DFT results

## tetragonal Cu2InAlS4 in I-4, #82
DFT-HSE06 results
calculated bandgap: 2.1 eV

## tetragonal CsAgTe in I4/mmm, #139
DFT-r2SCAN results
calculated bandgap: 1.8 eV

## NaV2HSe2 in P4/mmm
r2SCAN+rVV10 results
V/N: 18 Å³/atom

## anti-Ruddlesden-Popper Na4OI2
DFT-r2SCAN results
K0: 24 GPa
measured: bulk modulus 52 GPa (tetragonal)

## BaFeTeO6 in C2221
r2SCAN+U results
V/N: 15 Å³/atom

## A-site-ordered perovskite CaCu3Mn4O12
DFT-r2SCAN results
total magnetic moment per atom: 0.5 μB/atom

## rhombohedral NaLuHf2O6 in R3, #146
G0W0 from r2SCAN (with r2SCAN's spin-orbit coupling added) results
calculated lowest direct energy gap at the G0W0 level including spin–orbit interaction: 6.91 eV
calculated direct QP gap minus fundamental QP gap (G_0W_0, SOC included): 0.02 eV

## Na2GeSi in C2/c
DFT-HSE06 results
calculated bandgap: 1.4 eV

## orthorhombic Rb2ZnO2 in Ibam, #72
DFT-r2SCAN results
formation enthalpy: -1.4 eV/atom

## delta-TiCu in P4/mmm
DFT-PBE results
total magnetic moment per atom: 0.0 μB/atom

## tetragonal Cs2AgF5 in P4/mmm, #123
DFT-r2SCAN results
V/N: 23 Å³/atom

## rhombohedral CaBi2Te2S2 in R-3m, #166
rev-vdW-DF2 results
formation enthalpy: -0.9 eV/atom

## orthorhombic MgB2O4 in Ama2, #40
DFT-PBEsol results
thermal pressure coefficient at 300 K (PBEsol): 2.71 MPa/K

## orthorhombic SrCu5Sb3 in Cmcm, #63
DFT-r2SCAN results
total magnetic moment per atom: 0.0 μB/atom

## tetragonal LuCrF5 in P4/mmm, #123
r2SCAN+U results
calculated bandgap: 3.8 eV

## cubic Li4CaS3 in P-43m, #215
r2SCAN+rVV10 results
formation enthalpy: -1.3 eV/atom